{"formula": "hexagonal InN", "sg": "P6₃/mmc, hexagonal", "xc": "PET-OMAD-S (machine-learned potential)", "heat of formation [eV per atom]": 0.3, "experiment": "InN (P63mc): formation enthalpy = -4.1 kcal/mol (298.15 K)"}